Simulation summary

Within r2SCAN+rVV10, monoclinic As2Te5 (C2/m) (remark: without LO-TO splitting) is found to have an ω_max(Γ) of 207 cm⁻¹.
Na2Cr2TiS6 (C2/m) was studied in r2SCAN (remark: without LO-TO splitting), where its ω_max(Γ) equals 369 cm⁻¹.
Within r2SCAN, tetragonal Cr12Ga2Zn3S24 (I-4m2) (remark: without LO-TO splitting) is found to have an ω_max(Γ) of 389 cm⁻¹.
Sr3Mg2Cu2P4 (P-3m1) was studied in r2SCAN (remark: without LO-TO splitting), where its ω_max(Γ) equals 346 cm⁻¹.
Within r2SCAN, PbFCl-type CaHCl (remark: without LO-TO splitting) is found to have an ω_max(Γ) of 1048 cm⁻¹.
rhombohedral Sn3TeS8 (R-3m) was studied in r2SCAN+rVV10 (remark: without LO-TO splitting), where its ω_max(Γ) equals 339 cm⁻¹.
Within r2SCAN, CaTiO3 (P4mm) (remark: has imaginary modes; without LO-TO splitting) is found to have an ω_max(Γ) of 662 cm⁻¹.
Within r2SCAN, monoclinic ZnBi2F8 (C2/m) (remark: without LO-TO splitting) is found to have an ω_max(Γ) of 531 cm⁻¹.
henmilite (Ca2Cu[B(OH)4]2(OH)4) (P-1) was studied in r2SCAN (remark: has imaginary modes; without LO-TO splitting), where its ω_max(Γ) equals 3798 cm⁻¹.
Within r2SCAN, monoclinic ordered BeSnAs1.5P0.5 (C2) (remark: without LO-TO splitting) is found to have an ω_max(Γ) of 542 cm⁻¹.
trigonal TcNa2F6 (P-3m1) was studied in r2SCAN (remark: has imaginary modes; without LO-TO splitting), where its ω_max(Γ) equals 626 cm⁻¹.
rhombohedral Sn4AuNi2 (R-3m) was studied in r2SCAN (remark: without LO-TO splitting), where its ω_max(Γ) equals 202 cm⁻¹.